Simulation summary

Formula  Space group  System  Theory  Remark  Result  experiment
monoclinic CoP2O6  C2/c  -  r²SCAN  -  net magnetization 0.33 μ_B/atom  -
hexagonal ReWS4  P-6m2  -  MACE-MPA-0 (machine-learned potential)  doubtful: it includes the strain energy of another functional's geometry  formation enthalpy -0.55 eV per atom  -
wurtzite BP  P63mc  -  PBE  -  calculated band gap Eg 1.14 eV  BP (adamantine, F-43m): band gap = 2.0 eV (300 K)
NiAs-type TiAs  -  started as NiAs type  PBE  -  bulk modulus B 116 GPa  -
rhombohedral Ga2PSb  R3m  on the lattice of Ga2AsSb  PET-OMAD-S (machine-learned potential)  -  wavenumber of the lowest-lying optical phonon at the Brillouin zone centre (negative if imaginary) 60.87 cm⁻¹  -
TaS2  -  2D slab, +0.75% biaxial strain in its plane  PBEsol  -  mean distance to the closest neighbouring atom 2.462 Å; geometric thickness (center to center of the outermost atoms) 3.044 Å; distance from sulfur to the closest atom in its first coordination shell 2.462 Å; d_max from S to its first coordination shell 2.462 Å  -
rhombohedral BiRuO3  R3c  -4.5% uniaxial strain along [0001]  PBEsol  -  mean lateral strain ε_lat 1.181 %  -
tetragonal FeNi3AgAl3  P4mm  -  PET-OMat-S (machine-learned potential)  -  c44 100.1 GPa; Voigt-Reuss-Hill Poisson ratio ν_VRH 0.317; vL (polycrystal) 5.757 km/s; polycrystalline transverse sound velocity 2.982 km/s; Debye temperature from elastic wave velocities 428.6 K  -
Au2Al2Se3Te  C2  -  PBE  -  density ρ 6.353 g/cm3; mean distance to the closest neighbouring atom 2.493 Å; a-axis lattice constant 12.79 Å; cell parameter along the b axis 6.067 Å; unit-cell edge length c 6.168 Å; conventional-cell β 117.4 deg  -
HfSnSe4  C2/m  -  LDA  -  calculated Eg (direct) 0.604 eV  -
trigonal PbZrNAs  P3m1  -  PBE  -  V/N 23.1 Å³ per atom  -
hexagonal SnO2  P63mc  +1.5% biaxial strain in the (0001) plane  PBE+D3  -  strain energy Es 5.370 meV per atom; average in-plane stress (tensile positive) 4.288 GPa  -